bare (010) surface of NiSi (space group Pnma, b < a and b < c), surface Si atom (bonded to 4 Ni and Si, and to C of the adsorbate; 0.1 Å above the adsorbate-free surface's top heavy atom) beside intact adsorbed CO2, adsorbate coverage of 0.89 per nm²; r2SCAN+rVV10 (remark: the thin slab distorts; the surface is metastable, as it has a lower form); shortest Si-Ni bond distance: 2.26 Å; distance from Si to its farthest bonded Ni neighbor: 2.44 Å; d(Si–Si): 2.54 Å; interatomic distance of the Si-C bond (substrate to adsorbate): 1.97 Å